Simulation summary

Task: estimate the r2SCAN+SOC result for V_Zr⁰ in Hf3N8TaZr3 (space group R-3m, no. 166) (30-atom supercell, elemental reference states) (remark: doubtful: it includes the strain energy of another functional's geometry).
Answer: defect formation enthalpy ΔH_f 2.94 eV

Task: estimate the r2SCAN+SOC result for As substituting for Ge in PdNiGe (space group P4/nmm) (1 in 8) (remark: doubtful: it includes the strain energy of another functional's geometry).
Answer: energy of substitution 0.40 eV